DFT results

Crystal	Symmetry	Method	Result
CsRb<sub>2</sub>I<sub>3</sub>Br<sub>6</sub>	C2/m	r2SCAN	density 4.123 g/cc; avg. NN distance r<sub>NN</sub> 2.970 Å; a 17.66 Å; unit cell dimension b 6.478 Å; unit cell dimension c 8.610 Å; β angle of the conventional unit cell 107.8 deg
CoNi<sub>4</sub>Al<sub>3</sub>	Cmmm	PBEsol	density 6.902 g/cc; avg. NN distance r<sub>NN</sub> 2.421 Å; a 6.630 Å; unit cell dimension b 7.348 Å; unit cell dimension c 3.700 Å; average distance from Co to its 8 nearest neighbors 2.460 Å
Nb4Si4BiSb3	I4mm	r2SCAN	density 7.881 g/cc; avg. NN distance r<sub>NN</sub> 2.710 Å; a 5.192 Å; unit cell dimension c 16.54 Å; average distance from Sb to its 9 nearest neighbors 3.070 Å; average distance from Bi to its 9 nearest neighbors 3.070 Å
K<sub>2</sub>O<sub>6</sub>IBr	R3m	r2SCAN	density 3.647 g/cc; avg. NN distance r<sub>NN</sub> 1.975 Å; a 6.106 Å; unit cell dimension c 16.12 Å; average distance from Br to its 3 nearest neighbors 1.681 Å; average distance from I to its 3 nearest neighbors 1.808 Å
V<sub>2</sub>W<sub>2</sub>B<sub>3</sub>C	Cm	r2SCAN	density 11.20 g/cc; avg. NN distance r<sub>NN</sub> 2.028 Å; a 6.231 Å; unit cell dimension b 5.995 Å; unit cell dimension c 4.367 Å; β angle of the conventional unit cell 110.9 deg
NbV3S12	P1	rev-vdW-DF2	density 3.772 g/cc; avg. NN distance r<sub>NN</sub> 2.248 Å; a 4.837 Å; unit cell dimension b 6.536 Å; unit cell dimension c 8.836 Å; average distance from Nb to its 8 nearest neighbors 2.518 Å
Be2Ge2PSbAs2	C2	r2SCAN	density 4.724 g/cc; avg. NN distance r<sub>NN</sub> 2.272 Å; a 12.22 Å; unit cell dimension b 5.477 Å; unit cell dimension c 5.468 Å; β angle of the conventional unit cell 116.5 deg
La<sub>2</sub>CdZnSbPO<sub>2</sub>	I2<sub>1</sub>2<sub>1</sub>2<sub>1</sub>	PBEsol	density 6.641 g/cc; avg. NN distance r<sub>NN</sub> 2.512 Å; a 5.889 Å; unit cell dimension b 5.913 Å; unit cell dimension c 18.39 Å; average distance from Sb to its 4 nearest neighbors 2.783 Å
Mg<sub>2</sub>AlGa<sub>3</sub>O<sub>8</sub>	R-3m	r2SCAN	density 4.821 g/cc; avg. NN distance r<sub>NN</sub> 1.949 Å; a 5.875 Å; unit cell dimension c 14.27 Å; average distance from Al to its 6 nearest neighbors 1.934 Å; average distance from Ga to its 6 nearest neighbors 1.995 Å
CuAgAu<sub>2</sub>Ga<sub>4</sub>O<sub>8</sub>	C2/m	HSE06	density 8.569 g/cc; avg. NN distance r<sub>NN</sub> 1.985 Å; a 10.36 Å; unit cell dimension b 6.010 Å; unit cell dimension c 6.964 Å; β angle of the conventional unit cell 119.6 deg
Cu<sub>12</sub>InGaSn<sub>2</sub>	P-6m2	r2SCAN	density 9.079 g/cc; avg. NN distance r<sub>NN</sub> 2.588 Å; average distance from In to its 12 nearest neighbors 2.715 Å; average distance from Ga to its 12 nearest neighbors 2.666 Å
Hf<sub>5</sub>ZrFeAs<sub>2</sub>	Amm2	r2SCAN	density 11.71 g/cc; avg. NN distance r<sub>NN</sub> 2.713 Å; a 3.493 Å; unit cell dimension b 12.95 Å; unit cell dimension c 7.459 Å; average distance from Zr to its 2 nearest neighbors 2.552 Å